First-principles data

crystal	symmetry	system	functional	result
NiCu₄Ag₂Zn	P4/mmm	-	DFT-PBEsol	density of states within about 0.4 eV of the Fermi level 0.369 states/eV per atom; energy of mixing from NiCu6Zn and NiAg6Zn in the P4/mmm structure 54.24 meV/atom
Nb₃Au₂	I4/mmm	point defect Fe_{Au}, 1 of 10 replaced	DFT (r2SCAN)	density of states within about 0.4 eV of the Fermi level 0.668 states/eV per atom; spin polarisation near the Fermi level -6.42 %; net spin moment of the cell 2.506 μB; largest spin moment on one atom 2.837 μB
CrAl	P4/nmm	-	rVV10	density of states within about 0.4 eV of the Fermi level 0.592 states/eV per atom
PdAuSn₄	P4/mmm	-	OFR2	density of states within about 0.4 eV of the Fermi level 0.418 states/eV per atom